{"formula": "RbErO2", "sg": "R-3m", "xc": "DFT-r2SCAN", "shear modulus [GPa]": 55.6, "Young's modulus [GPa]": 139, "Poisson ratio": 0.25, "density [g/cm³]": 7.12, "hydrostatic bulk modulus [GPa]": 92.3, "universal anisotropy index": 0.82}
{"formula": "Sc6AgTe2", "sg": "Pnma, no. 62", "xc": "DFT-r2SCAN", "shear modulus [GPa]": 39.4, "Young's modulus [GPa]": 99.8, "Poisson ratio": 0.27, "density [g/cm³]": 4.95, "hydrostatic bulk modulus [GPa]": 71.2, "universal anisotropy index": 0.25}
{"formula": "RbNb4Br11", "sg": "Pmma, no. 51", "xc": "r²SCAN+rVV10", "shear modulus [GPa]": 16.8, "Young's modulus [GPa]": 42.4, "Poisson ratio": 0.26, "density [g/cm³]": 5.21, "hydrostatic bulk modulus [GPa]": 27.0, "universal anisotropy index": 2.1}
{"formula": "Y2TiIr4Ge3", "sg": "P-4m2, no. 115", "xc": "DFT-r2SCAN", "shear modulus [GPa]": 51.3, "Young's modulus [GPa]": 140, "Poisson ratio": 0.36, "density [g/cm³]": 11.3, "hydrostatic bulk modulus [GPa]": 172, "universal anisotropy index": 0.43}
{"formula": "CaAg4Al8Si", "sg": "P4mm, no. 99", "xc": "DFT-r2SCAN", "shear modulus [GPa]": 35.8, "Young's modulus [GPa]": 94.3, "Poisson ratio": 0.32, "density [g/cm³]": 4.50, "hydrostatic bulk modulus [GPa]": 86.3, "universal anisotropy index": 0.38}
{"formula": "Rb2S2", "sg": "P-62m", "xc": "r²SCAN+rVV10", "shear modulus [GPa]": 8.3, "Young's modulus [GPa]": 21.8, "Poisson ratio": 0.31, "density [g/cm³]": 2.88, "hydrostatic bulk modulus [GPa]": 18.9, "universal anisotropy index": 0.55, "observed": "Rb2S2 (phase not stated): density = 2.79 g/cm³"}
{"formula": "Ba2Ag2Au", "sg": "Amm2", "xc": "DFT-r2SCAN", "shear modulus [GPa]": 8.6, "Young's modulus [GPa]": 23.7, "Poisson ratio": 0.37, "density [g/cm³]": 7.34, "hydrostatic bulk modulus [GPa]": 31.5, "universal anisotropy index": 5.4}
{"formula": "Y5Zn2Al", "sg": "I4/mcm", "xc": "DFT-r2SCAN", "shear modulus [GPa]": 23.2, "Young's modulus [GPa]": 61.0, "Poisson ratio": 0.32, "density [g/cm³]": 4.81, "hydrostatic bulk modulus [GPa]": 54.9, "universal anisotropy index": 0.64}
{"formula": "Tl3AsS4", "sg": "Pnma, no. 62", "xc": "r²SCAN+rVV10", "shear modulus [GPa]": 6.5, "Young's modulus [GPa]": 17.8, "Poisson ratio": 0.37, "density [g/cm³]": 6.23, "hydrostatic bulk modulus [GPa]": 22.6, "universal anisotropy index": 3.2, "observed": "density = 6.2 g/cm³"}
{"formula": "Rh2TaIn", "sg": "I4/mmm, no. 139", "xc": "DFT-r2SCAN", "shear modulus [GPa]": 78.4, "Young's modulus [GPa]": 211, "Poisson ratio": 0.34, "density [g/cm³]": 13, "hydrostatic bulk modulus [GPa]": 222, "universal anisotropy index": 1.1}
{"formula": "NbV3W", "sg": "C2/m, no. 12", "xc": "DFT-r2SCAN", "shear modulus [GPa]": 38.0, "Young's modulus [GPa]": 106, "Poisson ratio": 0.39, "density [g/cm³]": 9.63, "hydrostatic bulk modulus [GPa]": 168, "universal anisotropy index": 1.6}
{"formula": "CaPdZn2Ge", "sg": "Imm2, no. 44", "xc": "DFT-r2SCAN", "shear modulus [GPa]": 22.3, "Young's modulus [GPa]": 61.1, "Poisson ratio": 0.37, "density [g/cm³]": 6.26, "hydrostatic bulk modulus [GPa]": 76.3, "universal anisotropy index": 0.68}